amorphous indium-gallium oxide (1:2 In:Ga), O atom (bonded to 3 Ga; 2.51 Å from the defect) at interstitial H (charge +1; as a hydroxyl; nearest metals Ga at 2.4 Å, In at 2.5 Å, Ga at 2.6 Å, In at 2.7 Å and Ga at 2.8 Å) | r2SCAN (remark: such values missed their lab check; a learned potential made the glass) | nuclear quadrupole coupling constant C_Q of ¹⁷O: 6.49 MHz | asymmetry η$_{Q}$ of the quadrupole coupling tensor: 0.62
Sn/Co(0001) (single adatom) | r2SCAN+rVV10 (remark: this method missed its lab check on metal adatoms) | atomic adsorption energy with respect to the isolated atom (negative means binding): -4.234 eV
bare Mo(110), ordered monolayer of the alkyne C10H18 (R-C≡CH → RCC* + ½ H2, R = octyl), 4.77 molecules per nm², 1 per cell | optB88-vdW on rev-vdW-DF2 geometries (remark: this kind of calculation missed its lab check; such changes were mostly too negative; noisy by about 0.05 eV) | work function change upon coating: -0.87 eV
the gas-phase reaction [Sr(OtBu)2]2 → 2 Sr(OtBu)2 | PBE0-D3(BJ) (remark: not checked against measurements) | 298 K dissociation enthalpy: 256.4 kJ mol⁻¹ | entropy of reaction at 298 K and 1 bar: 243 J/(mol K)
Sn-substituted Ge (Fd-3m, dopant site fraction 3.12%, dopant density 1.4×10²¹ cm⁻³), neutral dopants in a periodic supercell, undoped r2SCAN lattice parameters, without SOC, CBM taken at L | LAK on r2SCAN geometries (remark: the same calculation in HSE06 missed its lab check) | calculated dopant-induced band-gap change ΔE$_{g}$ between host-derived band edges: -0.007 eV
TiO$_{2}$ (anatase), Imma-symmetry film with -3% equibiaxial strain in the (100) plane | PBEsol (remark: not checked against measurements; its symmetry isn't settled; a negative frequency is imaginary) | lowest non-acoustic phonon frequency at the gamma point (24-atom cell, LO-TO splitting omitted): -13 cm^-1 | Gamma-point frequency of the top optical branch (24-atom cell, nonanalytic term omitted): 852 cm^-1
Heusler Ru$_{2}$NbAl | RPBE (remark: not checked against measurements; it has a gap in HSE06, so may be no metal) | ρ₀ × λ, isotropic constant electron mean free path: 122 ×10⁻¹⁶ Ω m²
In-Ga-Zn oxide (amorphous, 2:1:2 metal atomic ratio), In atom (bonded to 5 O; 3.98 Å from the defect) at an O vacancy (charge 0; the missing O was bonded to 1 In, 1 Ga and 2 Zn; nearest metals Zn at 1.5 Å, Ga at 1.7 Å, In at 1.9 Å, Zn at 2.6 Å and Zn at 3.6 Å) | HSE06 on r2SCAN geometries (remark: such values missed their lab check, which had only other elements; a learned potential made the glass) | nuclear quadrupole interaction constant C_Q(¹¹⁵In): 292 MHz
pre-reactive complex for the oxidative addition reaction Ru(CO)$_{4}$ + NH$_{3}$ → RuH(NH$_{2}$)(CO)$_{4}$ in the gas phase, in the singlet electronic state | ωB97X-D3(BJ) | d(N–H) for the bond broken by the reaction: 1.01 Å | MBO of the N–H bond that breaks in the reaction: 0.97 | Ru–N distance (bond formed in the reaction): 2.21 Å | MBO of the Ru–N bond that forms in the reaction: 0.37 | Ru–H distance (bond formed in the reaction): 2.75 Å | MBO of the Ru–H bond that forms in the reaction: 0.00
isolated neutral C–Mo diatomic system, lowest state identified, spin-unrestricted SCF | scalar-relativistic r2SCAN | ⟨S²⟩ at 0.4 Å: 0.00 | ⟨S²⟩ at 0.45 Å: 0.00 | ⟨S²⟩ at 0.5 Å: 0.00 | ⟨S²⟩ at 0.6 Å: 0.00 | ⟨S²⟩ at 0.7 Å: 2.00 | ⟨S²⟩ at 0.8 Å: 2.00
rutile-type TiO$_{2}$ with 2 P on the Ti sublattice and 2 N on the O sublattice per 8-formula-unit cell, lowest-energy configuration found, relaxed to zero stress, space group C2, parent rutile axes with a ≤ b | LDA (remark: not checked against measurements; the rutile cell is partly reconstructed; the cell is polar, so this may be a frozen ferroelectric's response; undoped rutile TiO2 comes out much too soft; includes local shifts around the defects) | P$_{ion}$ (formal charges): 56.8 μC/cm²
P21/c monoclinic phase of Hf$_{0.5}$Zr$_{0.5}$O$_{2}$ with In dopants on 12.5% of cation sites and Nb co-dopants on 12.5%, fully relaxed, single Hf$_{12}$Zr$_{12}$In$_{4}$Nb$_{4}$O$_{64}$ SQS | r2SCAN (remark: not checked against measurements) | calculated E$_{gap}$ (counting any defect levels): 3.33 eV